## diamond (C), Ru substitutional, charge -1, spin 1/2, about C3v symmetry, nucleus: C with 4 C at 1.52 to 1.55 Å, 3.8 Å from the atom with the most spin, mean of 3 alike
DD-PBE0 on HSE06 geometries results
carbon-13 contact hyperfine coupling: 44.2 MHz
¹³C anisotropic hyperfine parameter b (A∥ = a + 2b): 2.18 MHz
∫(ρ↑ − ρ↓) dV over the atom's Voronoi cell: 0.024 electrons